Calculated properties

With r2SCAN meta-GGA, we obtain for ordered Cd₀.₇₅Mg₀.₂₅S₀.₇₅Se₀.₂₅ in #160 a calculated band gap of 1.91 eV.